Calculated properties

crystal; space group; method; result
Tutton salt Cs2Mn(SO4)2·6H2O; -; r2SCAN+U; "nearest neighbours (H–O) 0.98 Å; nearest neighbours (S–O) 1.48 Å; nearest neighbours (Mn–O) 2.16 Å; nearest neighbours (Cs–O) 3.06 Å"
La3MgPd2; P4/mmm; r2SCAN; "permittivity at 633 nm (ε1) -0.35; permittivity at 633 nm (ε2) 15"
Li2Pb3NpSe6; C2/m; HSE06; calculated band gap 1.5 eV
HfZr3Bi4; Pmmn; r2SCAN+rVV10; "mean Bader basin volume (Hf) 18.7 Å³; mean Bader basin volume (Zr) 17.9 Å³; mean Bader basin volume (Bi) 32.4 Å³"